DFT results

Task: estimate the HSE06 (relaxed in HSE06) + transition-state theory with r2SCAN prefactors result for O-vacancy defect in an a-Ga-Zn-O film composition of Ga:Zn = 5:1 (atomic) (averaged across sites) (remark: a learned potential made the glass; not checked against measurements; leaves out hops that are too fast for the theory, which lowers the mean).
Answer: common logarithm of the vacancy jump frequency in s⁻¹ over the lowest barrier, charge state +2, at 100 °C 3.5

Q: What does DD-PBE0 + transition-state theory with r2SCAN prefactors give for substitutional F on the O site in amorphous Ga-Zn-O (Ga:Zn = 2:1) (averaged across sites) (remark: a learned potential made the glass; not checked against measurements; a lower hop is often missed; one hop doesn't show how mobile it is)?
A: The lg of the lowest-barrier F migration-hop rate in s⁻¹, charge +1, at 100 °C is -8.6, the lg of the lowest-barrier F migration-hop rate in s⁻¹, charge +1, at 250 °C is -2.4 and the lg of the lowest-barrier F migration-hop rate in s⁻¹, charge +1, at 400 °C is 1.0.

Q: What does HSE06 + transition-state theory with r2SCAN prefactors give for an interstitially incorporated O2 molecule in amorphous-phase Ga2O3 (void-adjacent site average) (remark: a learned potential made the glass; not checked against measurements; only 4 of 8 sites gave a value; it may sooner change its charge at most sites; a lower hop is often missed; one hop doesn't show how mobile it is)?
A: The log₁₀(k/s⁻¹) of the lowest-barrier O2 migration hop at 100 °C, q = 0 is -26.0, the log₁₀(k/s⁻¹) of the lowest-barrier O2 migration hop at 250 °C, q = 0 is -15.1 and the log₁₀(k/s⁻¹) of the lowest-barrier O2 migration hop at 400 °C, q = 0 is -9.1.

Task: estimate the DD-PBE0 + transition-state theory with r2SCAN prefactors result for V_O in a-InGaZnO4 (cooling rate 270 K/ps) (averaged across sites) (remark: a learned potential made the glass; not checked against measurements; in r2SCAN it would probably ionise first at most sites; a larger cell would probably lower r2SCAN's barrier at most sites).
Answer: common logarithm of the vacancy jump frequency in s⁻¹ over the lowest barrier, charge state 0, at 100 °C -8.8, common logarithm of the vacancy jump frequency in s⁻¹ over the lowest barrier, charge state 0, at 250 °C -2.3 and common logarithm of the vacancy jump frequency in s⁻¹ over the lowest barrier, charge state 0, at 400 °C 1.4

Q: What does r2SCAN + transition-state theory give for F occupying the oxygen site in amorphous 10:1:1 In-Ga-Zn oxide (averaged across sites) (remark: a learned potential made the glass; not checked against measurements; a lower hop is often missed; one hop doesn't show how mobile it is)?
A: The lg of the lowest-barrier F migration-hop rate in s⁻¹, charge +1, at 100 °C is -9.2, the lg of the lowest-barrier F migration-hop rate in s⁻¹, charge +1, at 250 °C is -2.7 and the lg of the lowest-barrier F migration-hop rate in s⁻¹, charge +1, at 400 °C is 0.9.

Q: What does HSE06 (relaxed in HSE06) + transition-state theory with r2SCAN prefactors give for interstitial oxygen in amorphous indium gallium zinc oxide (In:Ga:Zn = 3:2:1) (averaged across sites) (remark: a learned potential made the glass; not checked against measurements; it may sooner change its charge at most sites; a lower hop is often missed)?
A: The log₁₀ of the minimum-barrier O–O bond-hopping rate to another pair of O (per s), charge 0, at 100 °C is -6.2, the log₁₀ of the minimum-barrier O–O bond-hopping rate to another pair of O (per s), charge 0, at 250 °C is -0.7 and the log₁₀ of the minimum-barrier O–O bond-hopping rate to another pair of O (per s), charge 0, at 400 °C is 2.4.

Q: What does HISS + transition-state theory with r2SCAN prefactors give for interstitial H in amorphous In-Sn-Zn oxide (In:Sn:Zn = 1:1:1) (mean over sites) (remark: a learned potential made the glass; not checked against measurements; only 5 of 18 sites gave a value; a larger cell would probably lower r2SCAN's barrier at some sites)?
A: The order of magnitude (log10) of the per-second rate of the lowest-barrier hop from H on metal to hydroxyl at 100 °C, charge -1 is 4.4, the order of magnitude (log10) of the per-second rate of the lowest-barrier hop from H on metal to hydroxyl at 250 °C, charge -1 is 6.9 and the order of magnitude (log10) of the per-second rate of the lowest-barrier hop from H on metal to hydroxyl at 400 °C, charge -1 is 8.2.

Task: estimate the r2SCAN + transition-state theory result for F on O's site in amorphous In-Ga-Zn oxide (In:Ga:Zn = 2:2:1) (mean over sites) (remark: a learned potential made the glass; not checked against measurements; a lower hop is often missed; one hop doesn't show how mobile it is).
Answer: lg of the lowest-barrier F migration-hop rate in s⁻¹, charge +1, at 100 °C -8.6, lg of the lowest-barrier F migration-hop rate in s⁻¹, charge +1, at 250 °C -2.3 and lg of the lowest-barrier F migration-hop rate in s⁻¹, charge +1, at 400 °C 1.1